When the ($\mathrm{W_{Hf}}$ + $\mathrm{Mg_{Hf}}$) complex in ordered Hf$_{0.5}$Zr$_{0.5}$O$_{2}$ in Pc, No. 7 (polar orthorhombic phase, Hf and Zr in alternate (001) planes, charge -2, spin 1, about C1 symmetry, nucleus: O with 1 W at 2.06 Å, 1 Hf at 2.13 Å and 1 Zr at 2.14 Å, 2.06 Å from the atom with the most spin) is calculated with r²SCAN on HSE06 geometries (remark: in a test radical the isotropic part was over 25% off the all-electron value), the isotropic hyperfine parameter a for ¹⁷O is -1.97 MHz and the A$_{dip}$(¹⁷O) (A∥ = A$_{iso}$ + 2A_dip) is 1.91 MHz.

When the point defect $\mathrm{Si_{i}}$ in ordered ZnSe$_{0.25}$S$_{0.75}$ in P$\bar{4}$3m, No. 215 (atomically ordered alloy) is calculated with DD-RSH-CAM (remark: a lower state may be missing; the guest may have taken a host atom's site; this method missed its lab check), the transition level ε(4+/2+) measured from the VBM is 1.41 eV and the transition level ε(4+/2+) measured down from the CBM is 2.30 eV.

We ran r²SCAN on r²SCAN+rVV10 geometries on intact adsorbed dicobalt hexacarbonyl tert-butylacetylene on pristine (0001) facet of α-phase Al$_{2}$O$_{3}$ (coverage 0.73 × 10¹⁴ cm⁻²) (remark: a bond of the surface opens) and found that its vacuum-level shift upon adsorption (vs. the adsorbate-free surface) is -0.65 eV.

When interstitial F (1.7 Å into the amorphous HfO2 from the electrode's outer plane; nearest its centre are F at 0.0 Å, Ti at 2.0 Å and Hf at 2.1 Å) in a stack of amorphous HfO$_{2}$ capacitor with TiN(001) electrodes is calculated with PBEsol on r²SCAN geometries (remark: atoms' shifts narrowly missed their lab check; one small model of the interface; the stack has a lower, rebuilt form; includes a wider rearrangement of the stack; atoms move off their sites), the change in initial-state N 1s binding energy caused by the defect at one atom 2.7 Å from its centre is -0.28 eV, the change in initial-state N 1s binding energy caused by the defect at one atom 2.8 Å from its centre is -0.14 eV, the change in initial-state O 1s binding energy caused by the defect at one atom 2.8 Å from its centre is -0.16 eV, the change in initial-state Ti 2p binding energy caused by the defect at one atom 3.1 Å from its centre is 0.05 eV, the change in initial-state N 1s binding energy caused by the defect at one atom 3.2 Å from its centre is 0.09 eV and the change in initial-state Ti 2p binding energy caused by the defect at one atom 3.2 Å from its centre is 0.09 eV.

We ran PBEsol on r²SCAN geometries on Sb impurity in tantalum disilicide (TaSi$_{2}$) in P6$_{2}$22, No. 180 (chemical potentials bounded by the elemental phases or spontaneous vacancy formation, competing compounds not considered) (remark: not checked against measurements) and found that its Q$_{int}$ (equilibrium, Ta-rich, from the most stable site) is 7.10 eV and its Q$_{int}$ (equilibrium, Si-rich, from the most stable site) is 6.22 eV.

When the aqueous oxidation of the Ge-H bond of Ge(GeH3)3-H (a cluster model of germanium) by H2O2 with F⁻ (3 extra explicit H2O, preassociated etchant at 1 mol/L, concerted oxidation) is calculated with r²SCAN-D4/SMD//B3LYP-D4 (remark: this method missed its lab check; B3LYP-D4 and ωB97M-V disagree, so the saddle may be misplaced; ωB97M-V's barriers for Ge and SiGe are far above those from measured etch rates), the Gibbs free energy barrier at 25 °C (largest rise from the reactants or any preceding minimum) is 87.6 kJ/mol and the log₁₀(k$_{TST}$/s⁻¹) per bond (25 °C, [preassociated etchant] = 1 M) is -2.6.

We ran binary-encounter-Bethe (BEB) theory on Hartree-Fock orbitals with an ωB97M-V threshold on gaseous SbH2(NHMe) (name: dihydrido(methylamido)antimony) (remark: this method missed its lab check) and found that its maximum total EI cross section is 10.8 Å².

We ran DFT-r2SCAN on Ge diffusion by exchange with a vacancy in tantalum(III) nitride (TaN) in P$\bar{6}$2m, No. 189 (Ta-site substitutional–vacancy pair, vacancy also on the Ta site) (remark: a structure wasn't relaxed in its final electronic state) and found that its QTAIM (Bader) net atomic charge of Ge at the saddle point is 0.96 e, its local magnetic moment on Ge in the transition state is 0 μ_B, its defect relaxation volume in the saddle-point configuration is 5.3 Å3 and its d$_{min}$(Ge-N) at the TS is 1.90 Å.

When the decomposition of surface-bound CH$_{2}$CHCH to surface-bound CH$_{2}$CHC and hydrogen adatom on Pt(111) is calculated with r²SCAN+rVV10//rev-vdW-DF2 (remark: the same calculation in rev-vdW-DF2 missed its lab check), the E$_{a}$ from the adsorbed reactant is 0.36 eV.

When a single interstitial Sb atom in a-Ti$_{47}$N$_{33}$O$_{20}$ (relaxed from the largest voids, site-averaged) is calculated with RPBE on r²SCAN geometries (remark: not checked against measurements; a learned potential made the glass; the glass settled further at some sites), the solution energy relative to bulk Sb is 0.99 eV.

When the band of the wag of GeH2 bonded to two Ge (one mode per cell) at the reacting site after the step Ge2H6(g) → Ge2H5* + H* (at the two atoms of one dimer (bare Ge and bare Ge)) on otherwise H-covered Si(001)-2×1 (2.4 nm² cell) is calculated with r²SCAN+rVV10 (remark: the product may have lower forms), the weight of the assigned motion in the band is 74 %.

When atomic O on Al-terminated RuAl(100) with 13.0 O per nm² preadsorbed (A = 1.07 nm²) is calculated with RPBE//rev-vdW-DF2 (remark: the same calculation in rev-vdW-DF2 missed its lab check on clean surfaces; the surface itself rearranges; the layer rearranges into a lower form than its reference; may include a further rebuilding of the surface), the E$_{f}$ (vs. H$_{2}$O(g), H$_{2}$(g)) is -0.31 eV and the coverage-induced change in adsorption energy from the clean surface (positive if weaker) is 0.51 eV.